{"compound": "CdZnSe₂", "space_group": "P3m1", "system": "Bi on the Se site (next to 3 Cd and 1 Zn), 1 in 16", "method": "PET-OMat-S (machine-learned potential)", "substitutional energy [eV]": 2.6}
{"compound": "ZrWCO", "space_group": "R3m", "system": "Ti on the Zr site, 1 in 7", "method": "DFT (PBEsol)", "substitutional energy [eV]": -0.2}
{"compound": "MgInAlO4", "space_group": "Imma", "system": "Co substituting for Al, 1 in 4", "method": "DFT (PBEsol)", "remark": "doubtful", "substitutional energy [eV]": 5.2}
{"compound": "Ga₂PAs", "space_group": "R3m", "system": "S on the As site (site 2 of 2), 1 in 8", "method": "DFT (PBEsol)", "substitutional energy [eV]": 0.2}
{"compound": "stannous fluoride", "space_group": "P4₁2₁2", "system": "Li on the Sn site, 1 in 8", "method": "DFT (PBE)", "substitutional energy [eV]": -0.3}
{"compound": "SiGe", "space_group": "Imm2", "system": "Bi on the Ge site, 1 in 16", "method": "RPBE", "remark": "doubtful: it includes the strain energy of another functional's geometry", "substitutional energy [eV]": 1.3}
{"compound": "α-germanium nitride", "system": "O on the N site (site 3 of 4), 1 in 16", "method": "MACE-MPA-0 (machine-learned potential)", "substitutional energy [eV]": -1.9}
{"compound": "Bi3Se4", "space_group": "R-3m", "system": "As substituting for Bi (site 1 of 2), 1 in 12", "method": "PBE+D3(BJ)", "substitutional energy [eV]": 0.8}
{"compound": "SnGe₄STe₄", "space_group": "Cm", "system": "Sb on the Te site (site 2 of 4), 1 in 12", "method": "DFT-LDA", "remark": "doubtful: it includes the strain energy of another functional's geometry", "substitutional energy [eV]": 0.5}
{"compound": "thorium germanate", "space_group": "I4₁/amd", "system": "La on the Th site, 1 in 6", "method": "r²SCAN+D3(BJ)", "remark": "doubtful: it includes the strain energy of another functional's geometry", "substitutional energy [eV]": 4.0}
{"compound": "silicon carbide", "space_group": "P3m1", "system": "B on the C site (site 2 of 5), 1 in 20", "method": "DFT-LDA", "remark": "doubtful: it includes the strain energy of another functional's geometry", "substitutional energy [eV]": 2.2}
{"compound": "cadmium sulphide", "space_group": "I4/mmm", "system": "In on the Cd site, under +3% of biaxial strain in the (001) plane, 1 in 16", "method": "PET-OMat-S (machine-learned potential)", "substitutional energy [eV]": -0.1}
{"compound": "Ti₃Nb₂N₅", "space_group": "C2/m", "system": "O on the N site (site 3 of 3), 1 in 15", "method": "r2SCAN meta-GGA", "remark": "doubtful: it includes the strain energy of another functional's geometry", "substitutional energy [eV]": -1.7}
{"compound": "NbSiC2", "space_group": "P63mc", "system": "Ga substituting for Si, 1 in 8", "method": "DFT (PBE)", "remark": "doubtful: it includes the strain energy of another functional's geometry", "substitutional energy [eV]": 0.7}
{"compound": "ilmenite-type lithium niobate", "space_group": "R-3", "system": "Zn on the Li site, 1 in 8", "method": "PET-OMat-S (machine-learned potential)", "substitutional energy [eV]": 1.8}
{"compound": "willemite-II Si3N4", "space_group": "I-43d", "system": "Bi substituting for Si, 1 in 12", "method": "MACE-MPA-0 (machine-learned potential)", "substitutional energy [eV]": 6.1}
{"compound": "diplatinum silicide", "space_group": "I4/mmm", "system": "Al on the Si site, 1 in 8", "method": "DFT (PBEsol)", "substitutional energy [eV]": -0.3}
{"compound": "In₃GaO₆", "space_group": "R3", "system": "N on the O site (site 2 of 2), 1 in 24", "method": "SevenNet-0 (machine-learned potential)", "substitutional energy [eV]": 4.4}
{"compound": "cadmium chloride", "system": "Br on the Cl site in a sheet, 1 in 24", "method": "DFT-LDA", "remark": "doubtful: it includes the strain energy of another functional's geometry", "substitutional energy [eV]": 0.2}
{"compound": "ZrSiC₂", "space_group": "P3m1", "system": "As on the C site (site 6 of 6), 1 in 18", "method": "DFT (PBE)", "remark": "doubtful: it includes the strain energy of another functional's geometry", "substitutional energy [eV]": -0.5}
{"compound": "MgCu₂Sn", "space_group": "P6₃/mmc", "system": "Bi on the Sn site, 1 in 6", "method": "MACE-MPA-0 (machine-learned potential)", "substitutional energy [eV]": 0.8}
{"compound": "Pb4SnSe5", "space_group": "C2/m", "system": "Li substituting for Pb (site 1 of 2), 1 in 12", "method": "DFT (PBEsol)", "substitutional energy [eV]": -0.6}
{"compound": "Ir₂PtNiSi₄", "space_group": "Pm", "system": "Al on the Si site (site 2 of 4), 1 in 16", "method": "vdW-DF2", "remark": "doubtful: it includes the strain energy of another functional's geometry", "substitutional energy [eV]": -0.8}
{"compound": "Li2TaNbO6", "space_group": "R3", "system": "Ni substituting for Li (site 1 of 2), 1 in 8", "method": "DFT (PBE)", "substitutional energy [eV]": 4.2}